single Pt atom on suspended 1H-MoS<sub>2</sub> monolayer with a nearest opposite-face pair of S vacancies at 2% biaxial tension / rev-vdW-DF2 on r2SCAN+rVV10 geometries (remark: not checked against measurements; the top is a crossing of two electronic states; leaving the opening costs more) / through-sheet diffusion barrier from where the atom lands 1.48 eV